First-principles data

| compound | system | functional | remark | result |
|---|---|---|---|---|
| Si dangling bond back-bonded to two O atoms and one Si atom near the SiO2/Si0.75Ge0.25(110) interface (Si0.75Ge0.25 strained to Si) | 1.4 Å into the amorphous SiO2 from interface 1, total charge 0, reaction: Si• + NH3 → Si-NH2 + H | r²SCAN | one path at one site in one model; the released atom ends up bonded, not free; an end point may not be fully relaxed; more than one step, with one saddle converged; the path dips below its end; only H's modes are counted; not checked against measurements | ZPE correction to the forward barrier (H) -0.036 eV; ΔZPE of the forward barrier for D -0.025 eV; zero-point correction to the reverse barrier with hydrogen 0.156 eV; zero-point correction to the reverse barrier with deuterium 0.110 eV; zero-point vibrational energy (ZPVE) correction to the energy of reaction, with H -0.192 eV; ZPE(final state) − ZPE(initial state), D isotope -0.136 eV |
| polar o-ZrO2 with 3.12% of the cations replaced by Ni and 1.56% of the O sites left vacant as compensation | σ = 0, Zr31NiO63 SQS (one configuration), homogeneous P reversal through P4_2/nmc | HSE06 on r²SCAN+rVV10 geometries | not checked against measurements; probably an upper bound | activation barrier for ferroelectric switching 37.8 meV per formula unit |
| porous methylated silica glass (SiCOH) containing two CH3 groups per three Si (modeled by Si27C18O45H54) | one Ne atom, bottleneck of one cell, d(center–nearest atom) = 2.69 Å in the unperturbed host, guest–host d_min = 2.71 Å for Ne···H | r²SCAN+rVV10 | the glass is a bond-switching model; a lower path may be missing; the top is approximate, as no saddle converged | hopping distance for the barrier crossing 0.8 Å; max. net displacement of a matrix atom in the diffusion jump 0.0 Å; ΔE‡ for that one hop from the shallower to the deeper site (coarser settings) 0.00 eV; Em of that single hop from its lower-energy site (coarser settings) 0.00 eV |
| adsorbed CF on amorphous HfO2 at an OH coverage of 6.7 groups per nm² | coverage 0.84 per nm², reacted: split into CO (with O from the surface, on Hf) and F (on Hf), 1 C-F bond opened | rev-vdW-DF2//r²SCAN+rVV10 | not checked against measurements; one small patch, and a learned potential made the glass; other products may be lower | reactive adsorption energy relative to the gas-phase molecule (negative = exothermic) -3.16 eV |
| V_O in a-In-Ga-O (In:Ga = 1:2) | Fermi level at the conduction band edge, relative to ½O2 | HISS | a learned potential made the glass; not checked against measurements | std. dev. of formation energy over sites, q = +2 0.89 eV |
| aqueous cleavage of the Si-H bond of Si(OSiH3)3-H (a cluster model of silicon's native oxide) by water (helped by NH3) | 3 additional explicit H₂O, etchant at 1 mol L⁻¹, associative reaction path | r²SCAN-D4/SMD//B3LYP-D4 | this method missed its lab check | Gibbs energy change ΔG for forming the prereaction complex from the separated reactants at 25 °C 34.7 kJ mol⁻¹; activation free energy ΔG‡ from the isolated reactants to TS1 at 25 °C (H transfer with formation of the Si-O bond) 49.0 kJ mol⁻¹; Gibbs free energy of the intermediate (adduct) relative to the separated reactants at 25 °C 30.1 kJ mol⁻¹; Gibbs free energy of TS2 (Si–H bond cleavage with H transfer) relative to the separated reactants at 25 °C 59.1 kJ mol⁻¹; ΔGPC relative to isolated reactants (T = 25 °C) -72.8 kJ mol⁻¹ |
| CHCHCHCHCH* formation from adsorbed cyclopentadienyl on Ru(0001) | - | rev-vdW-DF2 | not checked against measurements | ΔEr (each adsorbed species calculated separately) -0.11 eV |
| the gas-phase ion-pair formation e⁻ + SiF2(OH) → SiF(OH)⁺ + F⁻ + e⁻ | - | r²SCAN-D4//ωB97X-D3(BJ) | not checked against measurements | Eth (thermochemical, 0 K) 11.08 eV |
| reaction RhCp(CO)2(g) + 5/2 O3(g) → Rh(s) + 3/4 CpH(g) + CO2(g) + 9/4 CO(g) + 5/2 O2(g) + 1/4 H2O(g) | - | RPBE//rev-vdW-DF2 | this method missed its lab check, putting depositions too far uphill | electronic reaction energy ΔEr -7.18 eV; ΔrG at 200 °C, pi = 1 bar for every gas -9.48 eV; ΔrG at 300 °C, pi = 1 bar for every gas -9.94 eV; ΔrG at 400 °C, pi = 1 bar for every gas -10.40 eV |
| the transition state of the gas-phase silylation Ir(Me-amd)(CO)2 + SiH4 → Ir(SiH3)(CO)2 + HMe-amd | singlet path, step 2 of 2; HMe-amd: N,N'-dimethylacetamidine, Me-amd: N,N'-dimethylacetamidinate | ωB97X-D3(BJ) | - | imaginary-mode wavenumber (magnitude) 700 cm^-1; additional inter-reactant Ir–H bond distance 1.72 Å; Mayer bond index of the additional Ir–H bond joining the two reactants 0.47; net Hirshfeld charge on the first reactant moiety 0.04 e |
| In-Ga-Zn oxide (amorphous, 3:1:2 metal atomic ratio) | O atom (bonded to 2 In and 1 Zn; 3.94 Å from the defect) at an O vacancy (charge 0; the missing O was bonded to 1 In, 2 Ga and 1 Zn; nearest metals In at 1.7 Å, Ga at 2.0 Å, Zn at 2.1 Å, Ga at 2.2 Å and In at 3.7 Å) | LAK on r²SCAN geometries | such values missed their lab check; a learned potential made the glass; it may ionize in a larger cell | ¹⁷O NMR quadrupolar coupling parameter C_Q 3.96 MHz |
| Cl-passivated Si(001)-(2×1) with −3.0% biaxial in-plane strain | reaction H(g) + Cl* → HCl(g) (abstraction by a radical) at a surface Si atom, 2.22 nm² supercell | HSE06-D3(BJ)//r²SCAN+rVV10 | not checked against measurements | binding energy before reaction (negative if bound) -0.02 eV; ΔE_rxn from the separated reactants to the separated products -0.34 eV; ΔE_rxn from the separated reactants to the adsorbed products, prior to desorption -0.57 eV; desorption energy of the gaseous product 0.24 eV |
| Cl_O defect in melt-quenched amorphous InGaZnO4 (quench rate: 3 K/ps) | - | r²SCAN | a learned potential made the glass; not checked against measurements | standard deviation across sites of the reaction energy ΔE for V_O (q = 0) + ½Cl2 → filled vacancy (q = +1) at EF = E_CBM 0.58 eV; standard deviation across sites of the reaction energy ΔE for V_O (q = +2) + ½Cl2 → filled vacancy (q = +1) at EF = E_CBM 0.72 eV |
| near-interface hydrogen interstitial in SiO2/Si(001) model 2 | 1.9 Å into Si from interface 2, 2 Si bonds at q = +1, 1 Si bonds at q = -1 | TASK | one site in one model; the same calculation in HSE06 missed its lab check | effective correlation energy U_eff at charge state 0 0.21 eV |
| the gas-phase dissociative electron attachment e⁻ + Ru(EtCp)Et(CO) → Ru(EtCp)(CO) + C2H5⁻ | - | ωB97M-V//ωB97X-D3(BJ) | not checked against measurements | Eth (thermochemical, 0 K) 3.19 eV |
| the aqueous equilibrium [Ga(HO2)(H2O)5]²⁺ ⇌ [Ga(HO2)(OH)(H2O)4]⁺ + H⁺ | ligand, in any protonation state: peroxide | DLPNO-CCSD(T)/CBS//B3LYP-D4 plus ωB97M-V/SMD solvation with no outer waters and a literature proton hydration energy | the same calculation in ωB97M-V/SMD missed its lab check; the method's mean absolute error on like measurements is 4.4 log units | acid ionization constant (pK_a) at 25 °C -0.6 |